{"formula": "free-standing ZrO₂ slab (parent phase: tetragonal P42/nmc, orientation: (100), cation layers: 8)", "case": "indexing cell 3.6 Å × 3.6 Å × 5.2 Å, HF uptake of 3 per 37 Å² per side", "xc": "r²SCAN+rVV10", "remark": "not checked against measurements; it may have no barrier to the lower form; sensitive to the arrangement of H; only metastable", "average bond length of 3-fold cation-coordinated OH at the termination with the higher vacuum level [Å]": 2.31, "atoms-in-molecules (AIM) charge averaged over OH species bonded to 3 cations on the face with the higher-lying vacuum level [e]": -0.69, "avg. bond length of H₂O bound to 1 cation (higher-E_vac face) [Å]": 2.34, "average Bader charge of H₂O bonded to 1 cation on the surface with the higher vacuum level [e]": 0.04}
{"formula": "freestanding (101)-oriented Hf₀.₅Zr₀.₅O₂ thin film 8 cation layers thick, cut from the ferroelectric orthorhombic Pca2_1 phase", "case": "P ∥ c, alternating Hf/Zr planes, 4 H₂O(ads) per face and 1 H⁺ moved (P+ face → P− face) per 37 Å²", "xc": "r²SCAN+rVV10", "remark": "not checked against measurements", "average M–(μ_3-OH) bond length at the P+ surface [Å]": 2.27, "Bader charge averaged over OH species bonded to 3 cations at the surface with positive bound charge [e]": -0.69, "average length of the bond from H₂O to its 1 coordinating metal ion at the positive polar termination [Å]": 2.29, "mean Bader charge of H₂O ligands bound to 1 cation on the face at the positive end of the polarization [e]": 0.01}
{"formula": "free-standing HfO₂ slab (parent phase: tetragonal P42/nmc, orientation: (112), cation layers: 8)", "case": "indexing cell 3.6 Å × 3.6 Å × 5.2 Å, H₂O uptake of 4 per 36 Å² per side", "xc": "r²SCAN+rVV10", "remark": "not checked against measurements; it may have no barrier to the lower form; only metastable", "mean metal–ligand bond length of surface OH species attached to 3 metal centres [Å]": 2.29, "average Bader charge on surface OH groups coordinated to 3 metal atoms [e]": -0.70, "mean net charge (Bader) on surface H₂O with no bonded cation neighbours [e]": -0.01}